Simulation summary

compound, case, functional, remark, result
gas-phase reaction Ru(cymene) + Si(NH2)4 → RuH(NHSi(NH2)3)(cymene), second reactant: a molecular model of an amino group; surface modeled: silicon nitride; cymene: p-cymene, ωB97X-D3(BJ), "the new group bends back onto the metal, which a surface may not allow", Hirshfeld (stockholder) charge of ruthenium in the product 0.34 e
single Co atom inserted into an organosilicate glass network (SiCOH) with a 2:3 ratio of methyl groups to Si atoms, E_F = (E_VBM + E_CBM)/2, DD-PBE0 on r²SCAN geometries, not checked against measurements; the glass is a bond-switching model; a higher charge may be more stable, lowest-energy charge state 1 e
"hydroxylated (101) surface of α-cristobalite SiO2, 4.9 OH nm⁻², all single silanols", "reaction O-SiCl3* + NH3 → O-SiCl2(NH2)* + HCl (co-reactant's ligand exchange; following O-H* + SiCl4 → O-SiCl3* + HCl; the grafted Si is bonded to one O of the surface), 1.63 nm² supercell", transition-state theory on rev-vdW-DF2//r²SCAN+rVV10, r2SCAN+rVV10 missed its lab check on barriers; the products lie above the transition state, log10 k_ads→TS (k in s⁻¹) at 300 °C 7.6; log10 k_ads→TS (k in s⁻¹) at 400 °C 8.5
"hydroxylated α-Al2O3(0001), with 15.3 bridging OH per nm²", "cell's unreacted O-H bonds (16, held in place) around the step O-H* + SiMe3Cl → O-SiMe3* + HCl, 1.4 nm² cell", PBEsol Born charges, "not checked against measurements; the product may have lower forms; rough, from few k-points", "post-reaction IR intensity summed over their stretching modes, with the field perpendicular to the surface 86 km/mol"
Ta_Mo–H_ad defect pair in a free-standing trigonal-prismatic (2H) MoSe2 monolayer, -, r²SCAN+rVV10, the same atoms are lower as another defect; such values missed their lab check, trap level E_t − E_v (−1/0) 1.67 eV; trap depth E_c − E_t (−1/0) -0.10 eV; vacuum-referenced (0/-1) charge transition level -3.91 eV
pristine (0001) facet of Co, "ordered monolayer of the thiol C11H24S (R-SH → RS* + ½ H2, R = undecyl), packing density 4.76 molecules/nm², 1 per supercell", rev-vdW-DF2, not checked against measurements, "grafting energy per molecule from the vapour onto the ungrafted surface (favourable when negative) -2.57 eV; ΔE_rxn per unit area (vs uncoated surface + gas, negative if exothermic) -12.2 eV/nm²; work function of the surface without the monolayer 5.22 eV"
Ge–Si bond cleavage in GeH(OH)2-SiH3 (a cluster model of SiGe) by F⁻ in aqueous solution, "plus 3 explicit H2O, etchant conc. 1 M, proceeding directly with no adduct on a path other than the lowest found", ωB97M-V/C-PCM//B3LYP-D4, this method missed its lab check; ωB97M-V's barriers for Ge and SiGe are far above those from measured etch rates, "ΔG‡(25 °C, largest rise from reactants or any earlier minimum) 121.0 kJ mol⁻¹"
gaseous HfMe4, name: tetramethylhafnium, binary-encounter-Bethe (BEB) theory on Hartree-Fock orbitals with an ωB97M-V threshold, not checked against measurements; Hartree-Fock's electronic state may differ from DFT's, total EI cross section (70 eV) 17.4 Å²; total EI cross section (100 eV) 16.7 Å²; total EI cross section (200 eV) 13.0 Å²; total EI cross section (500 eV) 7.50 Å²; total EI cross section (1000 eV) 4.52 Å²